WC predicts that Zr on the Y site (Zr_Y) (6-fold site) in YCo3Ga2 in P6/mmm (sublattice concentration 1/6) has a density of states within about 0.4 eV of the Fermi level of 0.996 states/eV per atom, a spin polarisation near the Fermi level of -41.06 %, a net spin moment of the cell of 11.19 μB and a largest spin moment on one atom of 1.331 μB.
r2SCAN predicts that MnNi2Al3 in P4/mmm has a density of states within about 0.2 eV of the Fermi level of 0.482 states/eV per atom, a spin polarisation near the Fermi level of 4.48 % and a largest spin moment on one atom of 2.672 μB.
r²SCAN0 predicts that Ga on the Mg site (Ga_Mg) (site 3 of 3) in Mg3Cd2Zn3S8 in Pm (sublattice concentration 1/6) (remark: doubtful) has a calculated widest gap near the Fermi level of 2.238 eV, a net spin moment of the cell of 0.500 μB and a largest spin moment on one atom of 0.152 μB.
PBEsol predicts that BaY2Ag3 in P4/mmm has a formation energy of -0.29 eV/atom.
HSE06 predicts that Br substituting for Te in kotulskite (PdTe) in P63/mmc (1 in 16) has a substitution energy of 0.44 eV.
PBEsol predicts that a neutral native Ba interstitial (Ba_i) in Na2Ba2UO2S4 in P-1 (cell size N_atoms = 44) has a largest shift of a host atom of 3.744 Å.
LDA gives a neutral Bi vacancy in Y4BiTe3 in Cmmm (32-atom cell) a density of states within about 0.4 eV of the Fermi level of 0.599 states/eV per atom.
PBEsol gives BaAg2Bi2 in Cmme (remark: doubtful: the k-mesh, or the interpolation on it, may be too coarse) a lattice constant a of 6.858 Å and a lattice constant b of 6.885 Å.
r²SCAN+rVV10 gives Ag on the Rh site (Ag_Rh) in VRh2Ga in I4/mmm (sublattice concentration 1/16) a density of states within about 0.4 eV of the Fermi level of 0.611 states/eV per atom, a spin polarisation near the Fermi level of 41.97 % and a largest spin moment on one atom of 0.886 μB.
HSE06 gives Na on the Zn site (Na_Zn) in ilmenite-type zinc metatitanate (sublattice concentration 1/8) a calculated widest gap near the Fermi level of 4.777 eV. When undoped ZnTiO3 (R-3) is measured, the band gap is 3.06 eV.
rVV10 gives Zr2TaSe6 in C2/m (remark: without LO-TO splitting) a highest zone-center phonon of 245 cm-1.
WC gives the (110) facet of La3AuGa2 in P4/mmm (t_film = 7.9 Å) a density of states within about 0.2 eV of the Fermi level of 1.086 states/eV per atom.
r²SCAN+rVV10 gives a neutral In-on-Ni antisite (site 1 of 2) in Ni6InSb in P-6m2 (24-atom cell, from the pure elements) a formation energy of 1.14 eV.
r²SCAN+D3(BJ) gives Ge6As4SbP in Cm a calculated band gap of 0.49 eV.
SevenNet-0+D3(BJ) (machine-learned potential) gives Bi2Sb4SeTe8 in C2/m a bulk modulus of 43 GPa.
LDA gives Hg on the Ga site (Hg_Ga) (site 1 of 3) in monoclinic gallium telluride (sublattice concentration 1/18) (remark: doubtful) a net spin moment of the cell of 0.000 μB and a largest spin moment on one atom of 0.000 μB.
r2SCAN predicts that neutral antisite Pt on the La sublattice (Pt_La) in LaPt4Zn2Al in R-3m (cell size N_atoms = 32) has a mean outward shift of the defect site's first shell of neighbours of -0.056 Å and a largest shift of a host atom of 0.095 Å.
HSE06 gives La substituting for Y in fergusonite YNbO4 in C2/c (1 in 8) a substitution energy of 0.47 eV.
r2SCAN predicts that Zn on the Cu site (Zn_Cu) in Ni3Cu in C2/m (sublattice concentration 1/9) has a substitution energy of -0.45 eV.
r2SCAN predicts that a neutral Ar interstitial in Cs2TaOCl5 in I4mm (36-atom cell) has a largest shift of a host atom of 0.927 Å.
PBEsol predicts that CoAl2TeO8 in Cmmm has a lowest optical phonon at the zone centre (negative if imaginary) of 148.9 cm⁻¹.
HSE06 gives the (110) facet of Co2Ni2GeSi3 in Fmm2 (t_film = 4.4 Å) a calculated band gap of 0.00 eV.
r²SCAN+SOC gives the (101) facet of NbW5Mo4 in P4/mmm (t_film = 12.4 Å) a density of states within about 0.2 eV of the Fermi level of 0.716 states/eV per atom.
HSE06 predicts that Mn on the Mo site (Mn_Mo) in NbMoCN in P-6m2 (sublattice concentration 1/8) has a substitution energy of 2.47 eV.